Crystal & Symmetry & System & Method & N(E) within ~0.4 eV of E$_F$ [states/eV per atom] \\
\hline
IrO$_2$ & Pa-3, #205 & Ti substituting for Ir (Ti$_{\mathrm{Ir}}$), 1 in 16 & DFT-PBEsol & 0.559 \\